Calculated properties

| Formula | Symmetry | Functional | Strongest infrared line [cm⁻¹] | Strength of the strongest infrared line [km/mol per formula unit] | Strength per volume of all the infrared lines [km/mol per Å³] | Share of the strongest infrared line in the strength of all [%] | Highest vibration at Γ, without the longitudinal shift [cm⁻¹] |
|---|---|---|---|---|---|---|---|
| Ba₂HfS₄ | I4/mmm | r2SCAN+rVV10 | 370 | 1603 | 26.57 | 32 | 370 |
| Rb₂PdO₂ | Immm | PBEsol | 449 | 1287 | 21.68 | 68 | 503 |